First-principles data

We ran HSE06 on a neutral Ag vacancy (site 2 of 3) in Mg4Ag3In (P4/mmm) (64-atom cell) and found that its mean density of states in a window of roughly ±0.4 eV centred on EF is 0.237 states/eV per atom.
When the yttrium indium oxide(001) surface (Pnma, No. 62) (slab thickness = 10.9 Å) is calculated with PBEsol (remark: doubtful: the cell isn't fully relaxed), the computed direct gap Eg,dir is 1.963 eV.
When a (110)-oriented slab of magnesium metagermanate (approximately 8 Å thick, with S on the outermost O sites) is calculated with PBEsol, the mean distance to the closest neighbouring atom is 1.940 Å, the thickness t measured between outermost atomic centres is 8.615 Å and the nearest-neighbour separation between a substitutional atom and the host film is 2.185 Å.
When the (101) surface of BaRhB (P4/nmm) (10.8 Å film) is calculated with HSE06, the computed band gap is 0.00 eV.
We ran HSE06 on a neutral Sr-on-Ca antisite (next to 4 Ba, 6 Ca and 2 Sr) in Ba3Sr3Ca8 (P-1) (28-atom cell, from the pure elements) (remark: doubtful: it includes the strain energy of another functional's geometry) and found that its defect formation energy is 0.03 eV.
We ran AM05 on TiPt6Zn (P4/mmm) and found that its mean density of states in a window of roughly ±0.4 eV centred on EF is 0.589 states/eV per atom.
We ran r2SCAN on Cu2AlBS4 (C2) and found that its optical transition energy (median) is 6.481 eV.
We ran r2SCAN on a (100)-oriented slab of Co1 Pt2 Rh6 (~11 Å thick, indexed on the ordered crystal's axes, outermost Rh replaced by Ru) and found that its mean density of states in a window of roughly ±0.2 eV centred on EF is 1.205 states/eV per atom, its spin polarization near EF is 5.92 % and its highest spin magnetic moment among all atomic sites is 2.269 Bohr magnetons.
When Ag_Ni in Co1 Ni4 Pt4 (I4/mmm, No. 139) (1 of 12 replaced) is calculated with PET-OMat-S (machine-learned potential), the substitution energy is 0.72 eV.
When Zn_Fe (site 3 of 3) in B4 Fe3 Mn1 (Pmm2, No. 25) (1 of 12 replaced) is calculated with HSE12, the mean density of states in a window of roughly ±0.4 eV centred on EF is 0.209 states/eV per atom, the spin polarization near EF is -13.87 %, the net spin magnetic moment per cell is 35.65 Bohr magnetons and the highest spin magnetic moment among all atomic sites is 2.967 Bohr magnetons.
When Bi1 Cu1 Sr1 (P4/nmm, No. 129) is calculated with LDA (VWN), the mean density of states in a window of roughly ±0.4 eV centred on EF is 0.183 states/eV per atom.
We ran PBEsol+DMFT on a sheet of TaMnTe2 (P21/c) (1 layer) and found that its maximum long-time d-shell magnetic moment in the paramagnetic phase is 1.278 Bohr magnetons, its largest instantaneous d-shell moment m_inst is 2.355 Bohr magnetons and its quasiparticle mass enhancement is 2.263.
When a 2D slab of Pt3 Se10 Zr2 (C2/m, No. 12) (layer count 1) is calculated with SG4 (remark: doubtful: it includes the strain energy of another functional's geometry), the ΔEf is -0.74 eV per atom.
We ran r²SCAN+D3(BJ)-ATM+SOC on neutral In_La in Ga1 In1 La1 Y1 (P4mm, No. 99) (32-atom supercell, elemental reference states) (remark: doubtful: it includes the strain energy of another functional's geometry) and found that its defect formation energy is 0.76 eV.
We ran HSE06 on Ni_Li (site 2 of 2) in Al1 Ga2 Li3 O6 (C2/m, No. 12) (1 of 12 replaced) (remark: doubtful) and found that its computed max. energy gap near EF is 1.975 eV.
We ran HSE12s on the Ga2 Ir3 La3(010) surface (Cmcm, No. 63) (slab thickness = 11.8 Å) and found that its computed band gap is 0.00 eV.
When a sheet of InSnSe3 is calculated with PBEsol, the VBM depth below vacuum is 5.72 eV.
When In_Zn (site 2 of 5) in Au1 Y2 Zn7 (C222, No. 21) (1 of 21 replaced) is calculated with PBEsol, the substitution energy is -0.06 eV.
We ran LAK on neutral v_Mg (site 1 of 3) in Mg5 O8 Zn3 (F222, No. 22) (cell size N_atoms = 32) (remark: doubtful: the moment doesn't fit the electron count, so bands are partly filled on this k-mesh) and found that its net spin magnetic moment per cell is 1.035 Bohr magnetons and its highest spin magnetic moment among all atomic sites is 0.116 Bohr magnetons.
We ran r2SCAN on the neptunium monosulfide(001) surface (Fm3̄m, No. 225) (slab thickness = 10.8 Å) and found that its magnetic moment per atom is 2.15 μ_B/atom.
When a neutral K vacancy (5-fold site) in K4ThO4 (C2/m) (27-atom cell, from the pure elements) is calculated with BEEF-vdW (remark: doubtful: it includes the strain energy of another functional's geometry), the defect formation energy is 2.57 eV.
When MgRuAs (P-62m) is calculated with v2-sregTM, the mean density of states in a window of roughly ±0.4 eV centred on EF is 0.461 states/eV per atom.
We ran HSE06 on Ag1 Cu1 Pt8 (P4/m, No. 83) and found that its volume is 15.1 Å³ per atom.
When the Ag1 Sc1 Te2(001) surface (P4̄2₁m, No. 113) (slab thickness = 4.6 Å) is calculated with HISS+SOC, the VBM depth below vacuum is 6.27 eV.